DFT results

Task: estimate the LDA result for the (110) surface of Rb2IrO2F4 [C2/m] (15.5 Å film).
Answer: work function φ 4.04 eV

Task: estimate the HSE06 result for a neutral Ga-on-Zn antisite defect (4-fold site) in Ba₂GaPd₄Zn₃ [P4̄m2, No. 115] (30-atom supercell).
Answer: DOS near EF (about ±0.4 eV) 0.389 states/eV per atom

Q: What does LDA give for an ultrathin sheet of Hf₂S₈SnZr [C2/m, No. 12] (1L)?
A: The average electron effective mass is 0.35 m0.

Task: estimate the LDA result for Cl₆LiTiTl₂ [R3̄, No. 148].
Answer: magnetic moment 0.10 μB/atom

Task: estimate the HSE06 result for a (100) film of FeCo4Ge (about 15 Å thick (on the ordered crystal's own axes)) (remark: doubtful).
Answer: work function φ 3.97 eV

Task: estimate the r²SCAN result for the (112̄0) face of C₂Hf₄SeSn [P6̄m2, No. 187] (8.4 Å thick film).
Answer: work function φ 3.70 eV

Task: estimate the PBEsol result for the (100) face of BaCa₄Sr₈ [I4/m, No. 87] (14.8 Å thick film).
Answer: surface energy 0.47 J m-2

Task: estimate the SOGGA result for the (100) face of Ni₃V [Pmmn, No. 59] (8.1 Å thick film).
Answer: DOS near EF (about ±0.2 eV) 0.898 states/eV per atom

Task: estimate the r²SCAN result for the (101̄0) face of beta-polonium (8.2 Å thick film).
Answer: theoretical minimum direct band gap 0.669 eV

Q: What does r²SCAN give for neutral H at an interstitial site in GaHf₃N [Cmcm, No. 63] (30-atom supercell)?
A: The DOS near EF (about ±0.4 eV) is 0.448 states/eV per atom.

Q: What does PBEsol give for a Bi-on-Ge substitution (site 3 of 3) in Cu₃Ge₄PtSr₂ [C222, No. 21] (substituted fraction x = 1/12)?
A: The DOS near EF (about ±0.4 eV) is 0.425 states/eV per atom.

Q: What does LDA give for tetragonal pentamolybdenum trisilicide [I4/mcm, No. 140]?
A: The DOS near EF (about ±0.4 eV) is 0.652 states/eV per atom.

Task: estimate the LDA result for a neutral I-on-Te antisite defect in Br₄I₂K₂Te [I4/m, No. 87] (supercell size: 36 atoms, reference: pure elements) (remark: doubtful: it includes the strain energy of another functional's geometry).
Answer: defect formation enthalpy ΔHf 1.71 eV

Task: estimate the HSE06 result for the (101) surface of Mn3Co7 [P4/mmm] (4.8 Å film) (remark: not the ground state).
Answer: largest single-site spin moment (m_max) 3.971 μB

Task: estimate the HISS result for Mn₂Ni₄Zn₃ [C2/m, No. 12].
Answer: DOS near EF (about ±0.2 eV) 0.272 states/eV per atom, spin polarization ratio near the Fermi energy -24.56 % and largest single-site spin moment (m_max) 4.097 μB

Q: What does HSE06 give for a neutral vacancy on the Ni sublattice (site 1 of 3) in As₃CuNi₄Y₂ [P4̄m2, No. 115] (30-atom supercell)?
A: The DOS near EF (about ±0.4 eV) is 0.333 states/eV per atom.

Task: estimate the HSE06 result for the (001) face of Au₆MgZn₅ [Immm, No. 71] (19.7 Å thick film) (remark: doubtful: it includes the strain energy of another functional's geometry).
Answer: surface energy 0.89 J m-2

Task: estimate the vdW-DF3-opt1 result for a Si-on-Ge substitution in Al₄CoGe₂Sc₂ [I4/mmm, No. 139] (substituted fraction x = 1/8) (remark: doubtful: it includes the strain energy of another functional's geometry).
Answer: substitution energy E_sub 0.18 eV

Q: What does r²SCAN give for Mn₄NbZr [P3̄m1, No. 164] (remark: doubtful: the cells may be in different spin or electronic states, so their differences needn't come from the stated change)?
A: The enthalpy of formation is -0.08 eV per atom.

Task: estimate the PET-OMat-S (machine-learned potential) result for a neutral Ga-on-Fe antisite (next to 4 Ga and 8 Ni) in Fe3Ni4Ga [I4/mmm] (32-atom cell, from the pure elements).
Answer: defect formation enthalpy ΔHf -0.21 eV

Task: estimate the HISS result for the (101̄0) face of CoIr [P3̄m1, No. 164] (6.9 Å thick film).
Answer: magnetic moment 1.15 μB/atom

Q: What does HSE06 give for the (0001) face of Cu₂Mg₄Ni [R3̄m, No. 166] (21.0 Å thick film)?
A: The theoretical electronic band gap is 0.00 eV.

Task: estimate the PBEsol result for the (001) surface of GaNbO4 [P2/c] (12.4 Å film).
Answer: surface energy 1.34 J m-2

Q: What does LDA give for a Sb-on-Zn substitution (4-fold site) in As₂SeZn₄ [Cmcm, No. 63] (substituted fraction x = 1/16) (remark: doubtful: the moment doesn't fit the electron count, so bands are partly filled on this k-mesh)?
A: The net magnetic moment of the simulation cell (spin only) is 0.537 μB and the largest single-site spin moment (m_max) is 0.297 μB.